Calculated properties

According to r2SCAN, neutral interstitial Sn in Ag9Ga2Sn [No. 147] (calculated in a cell of 36 atoms) (remark: doubtful: the cell, or its vacuum, may be too small for this result) has a density of states within about 0.4 eV of the Fermi level of 0.278 states/eV per atom.
According to PBEsol, Hf4TiCrC2N4 [No. 38] has a density of states within about 0.4 eV of the Fermi level of 0.301 states/eV per atom, a spin polarisation near the Fermi level of 4.47 %, a largest spin moment on one atom of 2.461 μB and an energy of mixing from Hf2TiCN2 and Hf2CrCN2 in the I4mm structure of 3.300 meV/atom.
According to PBE, Ni4P2SbAsS4 [No. 1] has a density of states within about 0.4 eV of the Fermi level of 0.500 states/eV per atom and an energy of mixing from Ni2PAsS2 and Ni2PSbS2 in the P21 structure of 6.436 meV/atom.
At the PBE level, a neutral H interstitial in Sr3VRuO7 [No. 107] (calculated in a cell of 24 atoms) (remark: doubtful) shows a density of states within about 0.4 eV of the Fermi level of 0.330 states/eV per atom, a net spin moment of the cell of 2.455 μB and a largest spin moment on one atom of 0.716 μB.
According to PBE, InGa3PSb3 [No. 160] has a density of states within about 0.4 eV of the Fermi level of 0.057 states/eV per atom.
At the r2SCAN level, a Bi dopant on a Te site (next to 3 Re) in MoRe3S4Te4 [No. 160] (1-in-8 replacement) (remark: doubtful: the average over energy may be far from the value at the Fermi level itself, and can even change the other way) shows a density of states within about 0.4 eV of the Fermi level of 0.278 states/eV per atom.
According to r2SCAN, a P dopant on an O site (next to 2 Ru and 1 W) in WRuO4 [No. 65] (with 12.5% phosphorus) has a density of states within about 0.4 eV of the Fermi level of 0.275 states/eV per atom.
According to PBEsol, a Cl dopant on a C site (site 2 of 3) in Ta4NbC5 [No. 166] (1-in-20 replacement) has a density of states within about 0.4 eV of the Fermi level of 0.324 states/eV per atom.